We ran DFT-PBEsol on the (001) surface of MnSe [Fm-3m] (10.5 Å film) (remark: not the ground state) and found that its net magnetization is 2.23 μ_B/atom. We ran RPBE on monoclinic SnGe₂ [C2/m, no. 12] and found that its calculated energy band gap is 0.00 eV.